Calculated properties

compound	symmetry	theory	remark	excess of the least direct gap over the band gap by DD-r2SCANH [eV]
VAgK₂S₄	Fddd	DD-r2SCANH with spin-orbit coupling	-	0.07
InZnSbTe	R3m	DD-r2SCANH with spin-orbit coupling	-	0.00
MgSbO₂Cl	P2₁/m	DD-r2SCANH with spin-orbit coupling	-	0.43
ordered Sn₀.₅Ge₀.₅O₂	Cmmm	DD-r2SCANH with spin-orbit coupling	-	0.00
Tl4Si5O12	C2/c	DD-r2SCANH with spin-orbit coupling	-	0.03
Nb₃AgO₈	Ibam	DD-r2SCANH with spin-orbit coupling	-	0.00
La2ZrSe5	Pnma	DD-r2SCANH with spin-orbit coupling	-	0.00
Ca2AlNbO6	P21/c	DD-r2SCANH with spin-orbit coupling	-	0.07
Li2W2O7	P-1	DD-r2SCANH with spin-orbit coupling	-	0.06
Zr₂Sr₃O₇	I4/mmm	DD-r2SCANH with spin-orbit coupling	-	0.27
AlSr₃HO₄	I4/mcm	DD-r2SCANH with spin-orbit coupling	-	0.02
BiLuO₄	P4/nbm	DD-r2SCANH with spin-orbit coupling	-	0.05
ordered Mg₀.₄Cd₀.₆Se	I4̄m2	DD-r2SCANH with spin-orbit coupling	-	0.00
Nb₂Sn₃CdO₉	Cm	DD-r2SCANH with spin-orbit coupling	-	0.27
spinel In₅AgS₈	-	DD-r2SCANH with spin-orbit coupling	-	0.05
Ga₂Sr₃O₆	C2/m	DD-r2SCANH with spin-orbit coupling	-	0.09
YAsP4	P21/m	DD-r2SCANH with spin-orbit coupling	-	0.51
Be₂ZnS₃	Cmc2₁	DD-r2SCANH with spin-orbit coupling	-	0.13
SmGeO	R3̄m	DD-r2SCANH	4f levels left out	0.56
ZnCa₄O₅	I4	DD-r2SCANH with spin-orbit coupling	-	0.05
CuAlTe2	I-42d	DD-r2SCANH with spin-orbit coupling	-	0.00
c-Na₃PSe₄	-	DD-r2SCANH with spin-orbit coupling	-	0.00
CuAlSnSe4	I-4	DD-r2SCANH with spin-orbit coupling	-	0.00
chalcopyrite BeGeAs₂	-	DD-r2SCANH with spin-orbit coupling	-	0.46
RbErTe2	R-3m	DD-r2SCANH	4f levels left out	0.97
TlKO	C2/m	DD-r2SCANH with spin-orbit coupling	-	0.66
6H-SiC	-	DD-r2SCANH	-	1.21
Ba5Ta4O15	P-3m1	DD-r2SCANH with spin-orbit coupling	-	0.01
RbNdSe2	R-3m	DD-r2SCANH	4f levels left out	0.61
ordered MgSe₀.₇₅S₀.₂₅	R3m	DD-r2SCANH with spin-orbit coupling	-	0.00
BaTe₃	P4̄2₁m	DD-r2SCANH with spin-orbit coupling	-	0.00
VPbKO₄	Pnma	DD-r2SCANH with spin-orbit coupling	-	0.02